crystal, system, method, remark, free-surface segregation energy from an interstitial site in bulk W (negative if bound) (solute at its most stable site on either fracture surface) [eV]
O-doped Σ9 (221)[1-10] symmetric tilt grain boundary in bcc W, one solute atom per 0.90 nm², r2SCAN, not checked against measurements, -5.33